{"formula": "HfVS4 (hafnium vanadium sulfide)", "sg": "#164", "case": "iron-for-vanadium substitution, 1-in-4 replacement", "xc": "rev-vdW-DF2", "substitutional energy [eV]": 1.90}
{"formula": "ordered Hf0.5Zr0.5Se2", "sg": "#12", "xc": "HSE06 hybrid DFT", "remark": "doubtful: the step to a band edge, which was taken from another method's bands, may not hold here", "calculated smallest direct gap [eV]": 0.774}
{"formula": "Co-Ni-Sn compound CoNiSn4", "sg": "#123", "case": "iron-for-nickel substitution, 1-in-4 replacement", "xc": "DFT (PBE)", "electronic density of states near the Fermi level (within about 0.4 eV) [states/eV per atom]": 0.588}
{"formula": "BiSbTe3", "sg": "#12", "case": "2D sheet, 2 layers thick", "xc": "r2SCAN+rVV10", "calculated smallest direct gap [eV]": 0.598}
{"formula": "ordered Hf0.5Ti0.5Ge(010) surface", "sg": "#38", "case": "7.6 Å thin film", "xc": "DFT-LDA", "WF [eV]": 3.86}
{"formula": "Zr3CN", "sg": "#148", "case": "neutral carbon antisite on the nitrogen site, 30-site supercell, all Δμ = 0 relative to the elemental phases", "xc": "r2SCAN meta-GGA", "E_form [eV]": 2.03}
{"formula": "AlIn2GaN4 (aluminum indium gallium nitride)", "sg": "#111", "xc": "PBE+D3", "ΔE_mix vs. P-43m AlIn3N4 and P-43m AlGa3N4 [meV atom⁻¹]": 23.03}
{"formula": "VW2N3 (vanadium tungsten nitride)", "sg": "#38", "case": "(010) facet, 5.7 Å thin film", "xc": "r2SCAN+SOC", "electronic density of states near the Fermi level (within about 0.2 eV) [states/eV per atom]": 0.572}
{"formula": "rock-salt MgS", "sg": "Fm-3m", "case": "(001) surface, 12.9 Å film", "xc": "DFT (PBEsol)", "valence band maximum below the vacuum level [eV]": 5.50}
{"formula": "LiCuO2 (lithium copper oxide)", "sg": "#12", "case": "(100) facet, 7.5 Å thin film", "xc": "DFT (PBEsol)", "mean nearest-neighbour distance [angstrom]": 1.886, "slab thickness d between the centres of the outermost atoms [angstrom]": 5.590, "smallest interatomic separation [angstrom]": 1.831}
{"formula": "Pb3SnI8 (lead tin iodide)", "case": "2D sheet", "xc": "DFT (PBE)", "calculated band-gap energy [eV]": 2.25}
{"formula": "Ga2Al2GeO8(001) surface", "sg": "#12", "case": "22.9 Å thin film", "xc": "r2SCAN meta-GGA", "valence band maximum below the vacuum level [eV]": 6.99}
{"formula": "tetragonal SiS2(110) surface", "sg": "#122", "case": "17.1 Å thin film", "xc": "DFT (PBEsol)", "valence band maximum below the vacuum level [eV]": 6.37}
{"formula": "PdNiSi2 (palladium nickel silicide)", "sg": "#31", "case": "(010) facet, 16.1 Å thin film", "xc": "DFT-LDA", "remark": "doubtful: it includes the strain energy of another functional's geometry", "E_surf [J/m²]": 2.09}
{"formula": "ordered Si0.5Ge2.5N4", "sg": "#6", "case": "carbon-for-nitrogen substitution (site 4 of 8), 1-in-16 replacement", "xc": "PBEsol+D3", "calculated widest gap in the density of states around EF [eV]": 1.458, "calculated ε(lowest unoccupied) − ε(highest occupied) [eV]": 0.400}
{"formula": "Bi3SbSe6", "case": "2D sheet", "xc": "DFT-LDA", "enthalpy of formation [eV atom⁻¹]": -0.25}